First-principles data

Rh2Sn3 in P63/mmc
functional: r²SCAN
formation energy per atom: -0.4 eV/atom

La₂Ta₂O₅Se₂ in I4/mmm, neutral tantalum monovacancy (V_{Ta}), vs. pure elements, 33 atoms/cell
functional: PBEsol
formation energy E_f: 0.3 eV

A15 Ta₃Sn, ruthenium on the tin site (Ru_{Sn}), on 1 of 8 sublattice sites
functional: HSE06
substitution energy E_sub: -0.3 eV

FePTe (001) surface in P2₁/c, t_film = 8.2 Å
functional: EV93
work function φ: 4.2 eV

InAl₃P₂Sb₂ (112̄0) surface in R3m, t_film = 8.4 Å
functional: N12-SX
CBM depth below vacuum: 3.8 eV

zinc tungsten oxide ZnWO₄ in P2/c, tin on the tungsten site (Sn_{W}), on 1 of 4 sublattice sites
functional: BEEF-vdW
net magnetic moment of the simulation cell (spin only): 2 Bohr magnetons
maximum site-projected spin moment: 0.592 Bohr magnetons

copper iridium sulfide CuIrS₂ in P2₁/m
functional: LC-ωPBE
remark: doubtful
calculated largest energy gap near the Fermi level: 6.924 eV
calculated electronic gap between occupied and empty levels: 6.924 eV

zirconium tantalum nitride ZrTa₂N in P4/nmm, boron on the nitrogen site (B_{N}), on 1 of 8 sublattice sites
functional: PBEsol
DOS within ~0.4 eV of EF: 0.642 states/eV per atom

Nb-Mn-Pt compound Nb₂Mn₃Pt in R3̄m
functional: HSEsol
DOS within ~0.4 eV of EF: 0.555 states/eV per atom

Mg-Y-Ag compound MgY₂Ag₅ in I4/mmm
functional: PBEsol
a: 4.920 Å
cell parameter along the c axis: 13.30 Å

PdSeI₂ (110) surface in P1̄, t_film = 10.7 Å
functional: MACE-MPA-0+D3(BJ) (machine-learned potential)
surface formation energy: 0.2 J/m2

Pt-Ni-Zn compound Pt₂NiZn in I4/mmm, (100) surface, t_film = 9.7 Å
functional: TM
magnetic moment: 0.3 Bohr magnetons per atom

TaNb2WS8 in R3m, Br substituting for S (site 5 of 8), 1 in 24
functional: rVV10
substitution energy E_sub: -0.1 eV

Ba₆PN₂ in C2/m
functional: SevenNet-l3i5 (machine-learned potential)
formation energy per atom: -0.6 eV/atom

KRb₃Al₄As₄O₂ in P1
functional: mBEEF
remark: doubtful: it includes the strain energy of another functional's geometry
ΔE_mix vs. C2/m Rb₂Al₂As₂O and C2/m K₂Al₂As₂O: 1.860 meV atom⁻¹

HfSTe in Pm
functional: rev-vdW-DF2
DOS within ~0.4 eV of EF: 0.185 states/eV per atom

lanthanum nickel copper oxide La₂NiCuO₆ in R3̄, (112̄0) surface, t_film = 8.2 Å
functional: PBEsol
surface formation energy: 1.1 J/m2

L10 CoPt in P4/mmm, bismuth on the platinum site (Bi_{Pt}), on 1 of 16 sublattice sites
functional: r²SCAN
a: 2.698 Å
cell parameter along the c axis: 3.757 Å
average distance from the dopant site to its 12 nearest neighbors: 2.784 Å
change in cell volume per atom: 2.440 %

lanthanum yttrium bismuth antimonide La₃YBi₂Sb₂ in Cmmm
functional: MVS
DOS within ~0.4 eV of EF: 0.084 states/eV per atom

nickel platinum bismuth oxide NiPtBi₂O₈ in P2/m, neutral oxygen monovacancy (V_{O}) (next to 2 Bi and 1 Pt), 24 atoms per supercell
functional: PBEsol+DMFT
largest paramagnetic-state d-shell local moment at long times: 1.757 Bohr magnetons
largest instantaneous d-shell magnetic moment: 1.837 Bohr magnetons

palladium indium antimonide Pd₉In₂Sb in P4/mmm, cadmium on the indium site (Cd_{In}), on 1 of 8 sublattice sites
functional: HSE06
DOS within ~0.4 eV of EF: 0.382 states/eV per atom

Y3AlO in Pm-3m, neutral O vacancy, 40-atom cell, from the pure elements
functional: PBEsol
formation energy E_f: 6.8 eV

BeTlBr3 in C2/m, (001) surface, 10.8 Å film
functional: r²SCAN+rVV10
CBM depth below vacuum: 2.9 eV

Sc2TaNbGe2 in P-4m2
functional: PBEsol
DOS within ~0.2 eV of EF: 0.980 states/eV per atom